Calculated properties

Calculations on hexagonal MnNi<sub>6</sub>Hg [P-6m2] with r2SCAN-L yield a density of states within about 0.2 eV of the Fermi level of 0.856 states/eV per atom, a spin polarisation near the Fermi level of -54.77 % and a largest spin moment on one atom of 3.655 μB.
With SevenNet-0 (machine-learned potential), we obtain for hexagonal YCu<sub>3</sub>B<sub>2</sub> [P6/mmm] a lowest optical phonon at the zone centre (negative if imaginary) of 118.8 cm⁻¹.